Within r2SCAN+D3, rocksalt InTe (remark: the same as without the splitting, since it is a metal in r²SCAN+D3) is found to have a top Γ-point phonon frequency ν_max with the long-range dipole-dipole (LO-TO) correction of 88.1 cm-1.
rocksalt KF was studied in r2SCAN0, where its top Γ-point phonon frequency ν_max with the long-range dipole-dipole (LO-TO) correction equals 331 cm-1 and its LO(Γ) frequency equals 331 cm-1. Experimentally, it has a zone-centre LO phonon of 326 cm⁻¹ (cubic).
double perovskite Cs₂NaFeCl₆ [#225] was studied in HSEsol, where its top Γ-point phonon frequency ν_max with the long-range dipole-dipole (LO-TO) correction equals 307 cm-1.
Within LDA, rocksalt SrO [#225] is found to have a top Γ-point phonon frequency ν_max with the long-range dipole-dipole (LO-TO) correction of 473 cm-1 and a LO(Γ) frequency of 473 cm-1. When it is measured, the zone-centre LO phonon is 14.47 THz (rock salt, 300 K, inelastic neutron scattering).
tetragonal BiOI [P4/nmm] was studied in r2SCAN0, where its top Γ-point phonon frequency ν_max with the long-range dipole-dipole (LO-TO) correction equals 526 cm-1.
rocksalt YbS [#225] was studied in BEEF-vdW (remark: the same as without the splitting, since it is a metal in BEEF-vdW), where its top Γ-point phonon frequency ν_max with the long-range dipole-dipole (LO-TO) correction equals 194 cm-1. When it is measured, the zone-centre LO phonon is 276 cm⁻¹ (77 K, IR).
Within HSE06+D3, α-Sn [#227] (remark: the same as without the splitting, since it has no polar mode) is found to have a top Γ-point phonon frequency ν_max with the long-range dipole-dipole (LO-TO) correction of 204 cm-1. In experiments on it, the zone-centre LO phonon is 6 THz (α (diamond type)).
Within PBE, BaMnO₃ [#186] is found to have a top Γ-point phonon frequency ν_max with the long-range dipole-dipole (LO-TO) correction of 653 cm-1.
zincblende AlAs [#216] was studied in HSE06+D3, where its top Γ-point phonon frequency ν_max with the long-range dipole-dipole (LO-TO) correction equals 417 cm-1 and its LO(Γ) frequency equals 417 cm-1. In experiments on it, the zone-centre LO phonon is 402 cm⁻¹ (300 K).
1T-TiSe₂ was studied in vdW-DF2 (remark: the same as without the splitting, since it is a metal in vdW-DF2), where its top Γ-point phonon frequency ν_max with the long-range dipole-dipole (LO-TO) correction equals 252 cm-1.
ZrSnS₃ [#62] was studied in HSE06+D3, where its top Γ-point phonon frequency ν_max with the long-range dipole-dipole (LO-TO) correction equals 359 cm-1.
WOCl4 [I4] was studied in PBE+D3 (remark: D3 may have made this false), where its top Γ-point phonon frequency ν_max with the long-range dipole-dipole (LO-TO) correction equals 885 cm-1.
Within r2SCAN+D3, rutile SnO₂ is found to have a top Γ-point phonon frequency ν_max with the long-range dipole-dipole (LO-TO) correction of 772 cm-1.
rocksalt CaO was studied in revPBE, where its top Γ-point phonon frequency ν_max with the long-range dipole-dipole (LO-TO) correction equals 526 cm-1 and its LO(Γ) frequency equals 526 cm-1. When CaO (Fm-3m) is measured, the zone-centre LO phonon is 557 cm⁻¹ (NaCl type).
Within PBEsol, 1T-VSe₂ [#164] (remark: the same as without the splitting, since it is a metal in PBEsol) is found to have a top Γ-point phonon frequency ν_max with the long-range dipole-dipole (LO-TO) correction of 362 cm-1.
Within BLYP, LiV3O8 [P21/m] is found to have a top Γ-point phonon frequency ν_max with the long-range dipole-dipole (LO-TO) correction of 1010 cm-1.
beta-GaN was studied in HSE06+D3, where its top Γ-point phonon frequency ν_max with the long-range dipole-dipole (LO-TO) correction equals 767 cm-1 and its LO(Γ) frequency equals 767 cm-1. Experiment gives it a zone-centre LO phonon of 739 cm⁻¹ (cubic, 298 K, Raman scattering).
Within revPBE+D3, tetragonal SrMoO₄ is found to have a top Γ-point phonon frequency ν_max with the long-range dipole-dipole (LO-TO) correction of 892 cm-1.
Within PBE+D3, FeSb₂O₄ [#135] (remark: D3 may have made this false) is found to have a top Γ-point phonon frequency ν_max with the long-range dipole-dipole (LO-TO) correction of 686 cm-1.
rocksalt NaCl [#225] was studied in B3LYP, where its top Γ-point phonon frequency ν_max with the long-range dipole-dipole (LO-TO) correction equals 248 cm-1 and its LO(Γ) frequency equals 248 cm-1. Experiment gives NaCl (Fm-3m) a zone-centre LO phonon of 271 cm⁻¹.
Within LDA, cubic BaZrO3 [Pm-3m] is found to have a top Γ-point phonon frequency ν_max with the long-range dipole-dipole (LO-TO) correction of 714 cm-1.
Mg2Si [Fm-3m] was studied in B3LYP, where its top Γ-point phonon frequency ν_max with the long-range dipole-dipole (LO-TO) correction equals 348 cm-1 and its LO(Γ) frequency equals 348 cm-1. In the lab, Mg2Si (Fm-3m) shows a zone-centre LO phonon of 350 cm⁻¹ (300 K, free-carrier Drude term subtracted, dispersive Fourier reflection spectroscopy).
CdCl₂ [#166] was studied in PBE, where its top Γ-point phonon frequency ν_max with the long-range dipole-dipole (LO-TO) correction equals 221 cm-1.
Within HSE06+D3, rocksalt SrSe [#225] is found to have a top Γ-point phonon frequency ν_max with the long-range dipole-dipole (LO-TO) correction of 213 cm-1 and a LO(Γ) frequency of 213 cm-1. As measured, it has a zone-centre LO phonon of 201 cm⁻¹.